Simulation summary

formula & case & method & remark & result \\
\hline
aqueous-phase Si–N bond breaking by HCl in silicon nitride modeled by the SiF3-N(SiH3)2 cluster & 3 further explicit waters, etchant at 1 mol/L, its parts already together, associative path & DLPNO-CCSD(T)/CBS//B3LYP-D4 plus ωB97M-V/SMD solvation & this method missed its lab check; ωB97M-V's Si-N barriers are far below those from measured etch rates & ΔG‡ at 25 °C (maximum rise in G from the reactants or any prior minimum) 62.3 kJ mol⁻¹; common logarithm of the transition-state theory (TST) rate per bond per second with 1 molar pre-associated etchant at 25 °C 1.9 \\
the aqueous cleavage of the Si-Si bond of Si(SiH3)(CH3)(OH)-SiH3 (a cluster model of silicon with carbon) by HF2⁻ & 3 further explicit waters, etchant at 1 mol/L, associative path & ωB97M-V/SMD//B3LYP-D4 & this method missed its lab check & ΔG‡ at 25 °C (maximum rise in G from the reactants or any prior minimum) 63.3 kJ mol⁻¹; log₁₀(k_TST/s⁻¹) per bond (25 °C, [etchant] = 1 M) 1.7; base-10 logarithm of the second-order rate constant per bond in L/(mol·s) from the Eyring equation at 25 °C and infinite dilution 1.7 \\
aqueous cleavage of the Si-O bond of Si(OH)3-OH by HF with acetic acid & 3 further explicit waters, etchant at 1 mol/L, its parts already together, associative path & PBE0-D3(BJ)/SMD//B3LYP-D4 & this method missed its lab check & ΔG‡ at 25 °C (maximum rise in G from the reactants or any prior minimum) 47.4 kJ mol⁻¹; common logarithm of the transition-state theory (TST) rate per bond per second with 1 molar pre-associated etchant at 25 °C 4.5 \\
the aqueous cleavage of the Si-C bond of Si(NH2)3-CH2SiH3 (a cluster model of SiCN) by OH⁻ & 3 further explicit waters, etchant at 1 mol/L, associative path & LC-ωPBE-D3(BJ)/SMD//B3LYP-D4 & this method missed its lab check & ΔG‡ at 25 °C (maximum rise in G from the reactants or any prior minimum) 120.1 kJ mol⁻¹; log₁₀(k_TST/s⁻¹) per bond (25 °C, [etchant] = 1 M) -8.2 \\
Ge–Si oxidation reaction between HO2⁻ and the Ge(SiH3)2F–SiH3 molecular cluster model of SiGe in aqueous solution & 3 further explicit waters, etchant at 1 mol/L, an alternative to the lowest path found, multistep oxidation & ωB97M-V/SMD//B3LYP-D4 & this method missed its lab check; rough, as a constrained structure stands in for a saddle; ωB97M-V's barriers for Ge and SiGe are far above those from measured etch rates & ΔG‡ at 25 °C (maximum rise in G from the reactants or any prior minimum) 40.6 kJ mol⁻¹ \\
the aqueous cleavage of the Ge-Ge bond of Ge(GeH3)F2-GeH3 (a cluster model of germanium) by water & 3 further explicit waters, in pure water, an alternative to the lowest path found, associative path & ωB97M-V/C-PCM//B3LYP-D4 & this method missed its lab check; ωB97M-V's barriers for Ge and SiGe are far above those from measured etch rates & ΔG‡ at 25 °C (maximum rise in G from the reactants or any prior minimum) 162.0 kJ mol⁻¹ \\
the aqueous cleavage of the Si-Si bond of SiH2-SiH2 in the ring SiH2(SiH2)3 (a cluster model of amorphous silicon) by HF & 3 further explicit waters, etchant at 1 mol/L, associative path & ωB97M-V/SMD//B3LYP-D4 & this method missed its lab check & ΔG‡ at 25 °C (maximum rise in G from the reactants or any prior minimum) 73.5 kJ mol⁻¹; log₁₀(k_TST/s⁻¹) per bond (25 °C, [etchant] = 1 M) -0.1; base-10 logarithm of the second-order rate constant per bond in L/(mol·s) from the Eyring equation at 25 °C and infinite dilution -0.1 \\
aqueous Ga-P scission with OH⁻ as the etching species (Ga(OH)2(H2O)-PH2 cluster for GaP) & no further explicit waters, etchant at 1 mol/L, hydrolysis & ωB97M-V/SMD//B3LYP-D4 & this method missed its lab check; the metal has fewer neighbors than in many solids, so may react far more easily than its film; the metal may hold too few waters; with so few waters the separated reactants lie too high, so the etchant seems too reactive; ωB97M-V's barriers on metals are below measured ones & ΔG‡ at 25 °C (maximum rise in G from the reactants or any prior minimum) 94.5 kJ mol⁻¹; log₁₀(k_TST/s⁻¹) per bond (25 °C, [etchant] = 1 M) -3.8 \\
aqueous Si–Si hydrolysis of the silicon model cluster SiH2(OH)–SiH3 & 3 further explicit waters, in pure water, direct path with no adduct & ωB97M-V/C-PCM//B3LYP-D4 & this method missed its lab check & ΔG‡ at 25 °C (maximum rise in G from the reactants or any prior minimum) 110.2 kJ mol⁻¹; common logarithm of the transition-state theory (TST) rate per bond per second in pure water at 25 °C -6.5 \\
the aqueous cleavage of the Si-N bond of Si(NHSiH3)2F-NHSiH3 (a cluster model of silicon nitride) by H2SO4 & 3 further explicit waters, etchant at 1 mol/L, its parts already together, associative path & r²SCAN-D4/SMD//B3LYP-D4 & this method missed its lab check; another path, with a much lower barrier, may be taken instead; ωB97M-V's Si-N barriers are far below those from measured etch rates & ΔG‡ at 25 °C (maximum rise in G from the reactants or any prior minimum) 26.0 kJ mol⁻¹; common logarithm of the transition-state theory (TST) rate per bond per second with 1 molar pre-associated etchant at 25 °C 8.2 \\
the aqueous cleavage of the Ge-Si bond of Ge(SiH3)(OH)2-SiH3 (a cluster model of SiGe) by OH⁻ & 3 further explicit waters, etchant at 1 mol/L, associative path & DLPNO-CCSD(T)/CBS//B3LYP-D4 plus ωB97M-V/SMD solvation & this method missed its lab check; ωB97M-V's barriers for Ge and SiGe are far above those from measured etch rates & ΔG‡ at 25 °C (maximum rise in G from the reactants or any prior minimum) 81.8 kJ mol⁻¹; log₁₀(k_TST/s⁻¹) per bond (25 °C, [etchant] = 1 M) -1.5 \\
aqueous cleavage of the Si-H bond of Si(OSiH3)3-H (a cluster model of silicon's native oxide) by F⁻ with NH4⁺ & 3 further explicit waters, etchant at 1 mol/L, its parts already together, associative path & r²SCAN-D4/SMD//B3LYP-D4 & this method missed its lab check; B3LYP-D4 and ωB97M-V disagree, so the saddle may be misplaced & ΔG‡ at 25 °C (maximum rise in G from the reactants or any prior minimum) 62.7 kJ mol⁻¹; common logarithm of the transition-state theory (TST) rate per bond per second with 1 molar pre-associated etchant at 25 °C 1.8 \\
[B(OH)2F-OSiH3]⁻ + OH⁻ reaction (B–O bond cleavage, aqueous, cluster model of borosilicate glass) & 3 further explicit waters, etchant at 1 mol/L, dissociative path & ωB97M-V/SMD//B3LYP-D4 & this method missed its lab check; continuum solvation is poor at so high a charge & ΔG‡ at 25 °C (maximum rise in G from the reactants or any prior minimum) 79.9 kJ mol⁻¹; log₁₀(k_TST/s⁻¹) per bond (25 °C, [etchant] = 1 M) -1.2; base-10 logarithm of the second-order rate constant per bond in L/(mol·s) from the Eyring equation at 25 °C and infinite dilution -1.2 \\
the aqueous cleavage of the Si-O bond of Si(OSi(OH)3)F2-OSi(OH)3 (a cluster model of SiO2) by F⁻ & 3 further explicit waters, etchant at 1 mol/L, associative path & r²SCAN-D4/SMD//B3LYP-D4 & this method missed its lab check & ΔG‡ at 25 °C (maximum rise in G from the reactants or any prior minimum) 43.5 kJ mol⁻¹; log₁₀(k_TST/s⁻¹) per bond (25 °C, [etchant] = 1 M) 5.2 \\
aqueous-phase Si–N bond breaking by H3PO4 in silicon nitride modeled by the Si(NHSiH3)F2-NHSiH3 cluster & 3 further explicit waters, etchant at 1 mol/L, associative path & ωB97M-V/C-PCM//B3LYP-D4 & this method missed its lab check; ωB97M-V's Si-N barriers are far below those from measured etch rates & ΔG‡ at 25 °C (maximum rise in G from the reactants or any prior minimum) 45.2 kJ mol⁻¹; log₁₀(k_TST/s⁻¹) per bond (25 °C, [etchant] = 1 M) 4.9 \\
the aqueous cleavage of the Si-O bond of Si(OH)2F-OSiH3 (a cluster model of SiO2) by H3PO4 & 3 further explicit waters, etchant at 1 mol/L, an alternative to the lowest path found, associative path & ωB97M-V/SMD//B3LYP-D4 & this method missed its lab check & ΔG‡ at 25 °C (maximum rise in G from the reactants or any prior minimum) 72.9 kJ mol⁻¹ \\
aqueous oxidation of the Si-Si bond of SiH(OH)-SiH2 in the ring SiH(OH)(SiH2)4 (a cluster model of amorphous silicon) by H2O2 & 3 further explicit waters, etchant at 1 mol/L, an alternative to the lowest path found, multistep oxidation & ωB97M-V/C-PCM//B3LYP-D4 & this method missed its lab check & ΔG‡ at 25 °C (maximum rise in G from the reactants or any prior minimum) 85.0 kJ mol⁻¹ \\
aqueous Ge-Si scission with HF2⁻ as the etching species (Ge(GeH3)(SiH3)(OH)-SiH3 cluster for SiGe) & 3 further explicit waters, etchant at 1 mol/L, direct path with no adduct & LC-ωPBE-D3(BJ)/SMD//B3LYP-D4 & this method missed its lab check; rough, as its top isn't a saddle; ωB97M-V's barriers for Ge and SiGe are far above those from measured etch rates & ΔG‡ at 25 °C (maximum rise in G from the reactants or any prior minimum) 163.2 kJ mol⁻¹; log₁₀(k_TST/s⁻¹) per bond (25 °C, [etchant] = 1 M) -15.8 \\
Si–N bond cleavage in the silicon nitride cluster model Si(NH2)3-NHSiH3 by two HF molecules in aqueous solution & 3 further explicit waters, etchant at 1 mol/L, its parts already together, an alternative to the lowest path found, associative path & r²SCAN-D4/SMD//B3LYP-D4 & this method missed its lab check; ωB97M-V's Si-N barriers are far below those from measured etch rates & ΔG‡ at 25 °C (maximum rise in G from the reactants or any prior minimum) 46.0 kJ mol⁻¹ \\
aqueous cleavage of the Si-O bond of Si(CH3)3-OSi(OH)3 (a cluster model of a silylated oxide or low-k film) by water (helped by HF) & 3 further explicit waters, etchant at 1 mol/L, direct path with no adduct & PBE0-D3(BJ)/SMD//B3LYP-D4 & this method missed its lab check & ΔG‡ at 25 °C (maximum rise in G from the reactants or any prior minimum) 109.4 kJ mol⁻¹; log₁₀(k_TST/s⁻¹) per bond (25 °C, [etchant] = 1 M) -6.4 \\
the aqueous cleavage of the Si-O bond of SiF3-OPO(OH)2 (a cluster model of phosphosilicate glass) by OH⁻ & 3 further explicit waters, etchant at 1 mol/L, associative path & ωB97M-V/SMD//B3LYP-D4 & this method missed its lab check & ΔG‡ at 25 °C (maximum rise in G from the reactants or any prior minimum) 28.3 kJ mol⁻¹; log₁₀(k_TST/s⁻¹) per bond (25 °C, [etchant] = 1 M) 7.8 \\
Si–O scission (cluster: Si(CH3)2(OH)-OH, model for: low-k OSG, etchant: H3PO4, solvent: water) & 3 further explicit waters, etchant at 1 mol/L, direct path with no adduct & r²SCAN-D4/SMD//B3LYP-D4 & this method missed its lab check & ΔG‡ at 25 °C (maximum rise in G from the reactants or any prior minimum) 86.5 kJ mol⁻¹; log₁₀(k_TST/s⁻¹) per bond (25 °C, [etchant] = 1 M) -2.4 \\
aqueous oxidation of the Ge-Ge bond of Ge(SiH3)2(OH)-GeH3 (a cluster model of SiGe) by HO2⁻ & 3 further explicit waters, etchant at 1 mol/L, one-step oxidation & PBE0-D3(BJ)/SMD//B3LYP-D4 & this method missed its lab check; ωB97M-V's barriers for Ge and SiGe are far above those from measured etch rates & ΔG‡ at 25 °C (maximum rise in G from the reactants or any prior minimum) 68.6 kJ mol⁻¹; log₁₀(k_TST/s⁻¹) per bond (25 °C, [etchant] = 1 M) 0.8 \\
reaction in which H2O2 oxidizes the Si-Si bond of the silicon model cluster SiH2(OH)-SiH(SiH3)2 in water & 3 further explicit waters, etchant at 1 mol/L, multistep oxidation & PBE0-D3(BJ)/SMD//B3LYP-D4 & this method missed its lab check & ΔG‡ at 25 °C (maximum rise in G from the reactants or any prior minimum) 74.6 kJ mol⁻¹; log₁₀(k_TST/s⁻¹) per bond (25 °C, [etchant] = 1 M) -0.3 \\
breaking of the Si-O bond in a cluster model of SiO2, Si(OSiH3)2Cl-OSiH3, on reaction with F⁻ in the aqueous phase & 3 further explicit waters, etchant at 1 mol/L, associative path & r²SCAN-D4/SMD//B3LYP-D4 & this method missed its lab check; a lower path may exist & ΔG‡ at 25 °C (maximum rise in G from the reactants or any prior minimum) 82.3 kJ mol⁻¹; log₁₀(k_TST/s⁻¹) per bond (25 °C, [etchant] = 1 M) -1.6 \\
breaking of the Si-C bond in a cluster model of SiC or SiCO, Si(OH)3-CH2SiH3, by H2O in the aqueous phase & 3 further explicit waters, in pure water, an alternative to the lowest path found, dissociative path & LC-ωPBE-D3(BJ)/SMD//B3LYP-D4 & this method missed its lab check & ΔG‡ at 25 °C (maximum rise in G from the reactants or any prior minimum) 199.9 kJ mol⁻¹ \\
the aqueous cleavage of the Ge-S bond of Ge(OH)3-SGeH3 (a cluster model of sulfur-passivated germanium) by HF2⁻ & 3 further explicit waters, etchant at 1 mol/L, associative path & ωB97M-V/C-PCM//B3LYP-D4 & this method missed its lab check & ΔG‡ at 25 °C (maximum rise in G from the reactants or any prior minimum) 49.8 kJ mol⁻¹; log₁₀(k_TST/s⁻¹) per bond (25 °C, [etchant] = 1 M) 4.1 \\
aqueous HO2⁻ oxidation of the Ge–Si bond in SiGe below its native oxide (modeled by the cluster Ge(OSiH3)(SiH3)2-SiH3) & 3 further explicit waters, etchant at 1 mol/L, an alternative to the lowest path found, multistep oxidation & ωB97M-V/SMD//B3LYP-D4 & this method missed its lab check; the vibrations don't confirm a saddle; ωB97M-V's barriers for Ge and SiGe are far above those from measured etch rates & ΔG‡ at 25 °C (maximum rise in G from the reactants or any prior minimum) 28.2 kJ mol⁻¹ \\
aqueous cleavage of the Si-N bond of Si(NH2)3-NHSiH3 (a cluster model of silicon nitride) by acetic acid & 3 further explicit waters, etchant at 1 mol/L, associative path & LC-ωPBE-D3(BJ)/SMD//B3LYP-D4 & this method missed its lab check; probably overstates the barrier, as another protonated group would leave first; ωB97M-V's Si-N barriers are far below those from measured etch rates & ΔG‡(25 °C, largest rise from reactants or any earlier minimum, incl. off-path) 90.5 kJ mol⁻¹; log₁₀(k_TST/s⁻¹) per bond (25 °C, [etchant] = 1 M) -3.1 \\
Si–N bond cleavage by aqueous HF2⁻ in the silicon nitride cluster model Si(NH2)2(OH)-NH2 & 3 further explicit waters, etchant at 1 mol/L, associative path & PBE0-D3(BJ)/SMD//B3LYP-D4 & this method missed its lab check; ωB97M-V's Si-N barriers are far below those from measured etch rates & ΔG‡ at 25 °C (maximum rise in G from the reactants or any prior minimum) 38.3 kJ mol⁻¹; log₁₀(k_TST/s⁻¹) per bond (25 °C, [etchant] = 1 M) 6.1 \\
the aqueous cleavage of the Si-As bond of Si(OH)3-AsH2 (a cluster model of arsenic-doped silicon) by HF & 3 further explicit waters, etchant at 1 mol/L, an alternative to the lowest path found, associative path & r²SCAN-D4/SMD//B3LYP-D4 & this method missed its lab check & ΔG‡ at 25 °C (maximum rise in G from the reactants or any prior minimum) 53.9 kJ mol⁻¹ \\
the aqueous cleavage of the Si-N bond of SiH3-NHSiH3 (a cluster model of hydrogen-rich nitride or polysilazane) by HF & 3 further explicit waters, etchant at 1 mol/L, associative path & DLPNO-CCSD(T)/CBS//B3LYP-D4 plus ωB97M-V/SMD solvation & this method missed its lab check; ωB97M-V's Si-N barriers are far below those from measured etch rates & ΔG‡ at 25 °C (maximum rise in G from the reactants or any prior minimum) 64.0 kJ mol⁻¹; log₁₀(k_TST/s⁻¹) per bond (25 °C, [etchant] = 1 M) 1.6 \\